Computed values

| formula | space group | case | method | remark | result |
|---|---|---|---|---|---|
| hexagonal La2O3 | - | +3% shear strain between [1-100] and [0001] | PBEsol+D3(BJ) | doubtful | effective mass of electrons 1.25 m₀ |
| Ta4Fe2NiPtSn4 | No. 82 | - | MACE-MPA-0 (machine-learned potential) | - | elastic stiffness constant C44 56.67 GPa; VRH Poisson's ratio 0.357; longitudinal wave velocity of the polycrystalline aggregate 4.837 km s⁻¹; transverse sound velocity v_t of the polycrystalline aggregate 2.280 km s⁻¹; elastic-constant Debye temperature T_D 290.0 K |